Computed values

Q: What does r2SCAN give for C-for-Si substitution at the CSL interface of tetragonal WSi2(110) and WC-type TaN(0001) (Ta-terminated) (1 solute per 0.71 nm², 4:9 surface unit cell match, twist angle 0.2°, TaN strain 3.1% and 2.3%) (remark: not checked against measurements; an idealized interface, with no sites tried inside the TaN; the host has moments that may be an artifact; the conductor would break within itself first)?
A: The free-surface segregation energy (substitutional, bulk WSi2 reference, solute on the WSi2 fracture face, negative = binding) is -1.79 eV.